DFT results

* Ge3N4 (space group P31c), neutral vacant Ge site (VGe) (site 1 of 2), 28-atom supercell, Ge-rich conditions: revPBE (remark: doubtful: it includes the strain energy of another functional's geometry) E_f 8.0 eV
* Sc5GaN6 (space group P-6m2), neutral vacant N site (VN) (site 4 of 4), 36-atom supercell, elemental reference states: PET-OMat-S (machine-learned potential) E_f 2.0 eV
* TaRuN (space group P4/nmm), neutral Ru-on-Ta antisite, 24-atom cell, from the pure elements: GGA-PBE E_f 3.4 eV
* 2H-MoS2, neutral vacant S site (VS), +1% biaxial (0001) strain, 24-atom supercell, Mo-rich conditions: PBE+D3(BJ) E_f 1.9 eV
* Ti2HfN3 (space group P-3m1), neutral vacant N site (VN) (next to 3 Hf and 3 Ti), 24-atom supercell, elemental reference states: r²SCAN E_f 3.4 eV
* PtIr7 (space group Cmmm), neutral vacant Pt site (VPt), 32-atom supercell, Ir-rich conditions: PET-OMat-S (machine-learned potential) E_f 1.6 eV
* Al4As3Bi (space group P3m1), neutral vacant As site (VAs) (site 1 of 3), 32-atom supercell, elemental reference states: GGA-PBE (remark: doubtful: it includes the strain energy of another functional's geometry) E_f 3.2 eV
* TaAsO5 (space group P4/nmm), neutral O vacancy (next to 2 Ta), 28-atom cell, from the pure elements: GGA-PBEsol (remark: doubtful: it includes the strain energy of another functional's geometry) E_f 6.6 eV
* ordered Ge0.5Si2.5N4 (space group Pm), neutral vacant Si site (VSi) (site 1 of 5), 28-atom supercell, elemental reference states: GGA-PBEsol E_f 11.9 eV
* SnGe7 (space group Amm2), neutral Sn-on-Ge antisite (site 5 of 5), 32-atom cell, Sn-rich: GGA-PBEsol E_f 0.0 eV
* ordered HfTe1.5S1.5, neutral Te-on-S antisite defect (TeS) (site 1 of 3) in a sheet, +1% equibiaxial in-plane strain on a 32-atom cell, with the pure elements as reservoirs: GGA-PBEsol E_f 0.5 eV
* hcp Y (space group P63/mmc), neutral vacancy (VY), 36-atom supercell, elemental reference states: SevenNet-0 (machine-learned potential) E_f 0.8 eV